Calculated properties

ordered Ba0.5Sr0.5TiO3 [Fm-3m, #225]
functional: WC
remark: doubtful: it includes the strain energy of another functional's geometry
E_mix (ref. SrTiO3 and BaTiO3, both Pm-3m): 6.222 meV atom⁻¹

CoAg2Al2 intermetallic [R3m, #160], Cu atom occupying a Co lattice site (Cu_Co), 1 in 7
functional: DFT-r2SCAN
substitution energy E_sub: -0.1 eV